* Rb2I2BrCl (Cm): DFT-r2SCAN (remark: without LO-TO splitting) maximum zone-center phonon frequency (no LO-TO splitting) 184 cm-1
* tetragonal rubidium strontium tin sulfide Rb2SrSnS4 (I-42m), in the unit cell of K2SrSnS4: DFT-r2SCAN wavenumber of the lowest-lying optical phonon at the Brillouin zone centre (negative if imaginary) 71.49 cm-1, mean electronic dielectric constant ε_∞ 4.297, long-wavelength refractive index n_∞ averaged over polarisation directions 2.073, birefringence (n_e − n_o) 0.076
* rhombohedral Zn3MgS2Se2 (R3m), +1% [0001] uniaxial strain: DFT-r2SCAN (remark: without LO-TO splitting) maximum zone-center phonon frequency (no LO-TO splitting) 375 cm-1
* KNaZr2O6 (Cm): DFT-HSE06 (remark: doubtful: the cell and its end members may not have kept one structure) excess enthalpy over a mechanical mixture of C2/m KZrO3 and C2/m NaZrO3 4.150 meV per atom
* orthorhombic potassium silver titanium selenide K2Ag2TiSe4 (C222): DFT-PBEsol atomic volume 26.7 Å³/atom
* orthorhombic Zn2MgSSe2 (Imm2): DFT-r2SCAN atomic volume 22.7 Å³/atom
* cubic yttrium indium fluoride YInF6 (Fm-3m): DFT-HSE06 atomic volume 19.1 Å³/atom
* tetragonal intermetallic CaRuAl2 (P4/mmm): SCAN atomic volume 17.9 Å³/atom